First-principles data

Ru diffusion along the Σ5 (210)[001] symmetric tilt grain boundary in fcc Cu / r2SCAN (remark: this method missed its lab check) / diffusion activation energy along [001], including any defect formation: 1.08 eV / diffusion activation energy along [12̄0], including any defect formation: 1.23 eV / change in diffusion activation energy from bulk to boundary (direction of lowest activation energy): -1.32 eV / segregation-corrected activation energy difference, Qgb + E_seg − Q_bulk (easiest direction): -1.40 eV
grain boundary diffusion of C in bcc Mo along the Σ5(210)[001] symmetric tilt boundary / PBEsol (remark: the same calculation in r2SCAN missed its lab check) / diffusion activation energy along [001], including any defect formation: 1.61 eV / diffusion activation energy along [12̄0], including any defect formation: 1.99 eV / change in diffusion activation energy from bulk to boundary (direction of lowest activation energy): 0.27 eV / segregation-corrected activation energy difference, Qgb + E_seg − Q_bulk (easiest direction): -2.07 eV